Calculated properties

Q: What does rev-vdW-DF2 give for an ordered monolayer of the alcohol C4H10O (R-OH → RO* + H*, R = butyl, H* on a surface anion) on uncoated beta-Ga₂O₃(010) (Γ = 2.91 molecules nm⁻², 2/cell) (remark: not checked against measurements; the uncoated surface has a lower, rebuilt form)?
A: The reaction energy per molecule relative to the uncoated surface and gas-phase molecules (negative = favorable) is -2.23 eV and the area-normalized reaction energy with respect to the uncoated substrate and the vapor (negative values favorable) is -6.5 eV/nm².

Task: estimate the r2SCAN+rVV10 result for a single Zn atom adsorbed at a close-packed step of Nb(110) (remark: this method missed its lab check on barriers; the program warned about an electronic state; the slab's magnetism may be an artefact).
Answer: diffusion barrier for hops on the terrace above the step 0.143 eV, activation energy for adatom hopping along the foot of the step 0.270 eV, downhill hopping barrier across the step, from the upper edge 0.466 eV, Ehrlich-Schwoebel (ES) barrier, hopping mechanism, as descent saddle minus terrace saddle 0.397 eV, push-out barrier for step descent, from the upper edge 0.662 eV and additional step-edge barrier for exchange descent, taken as descent saddle energy minus terrace saddle energy 0.593 eV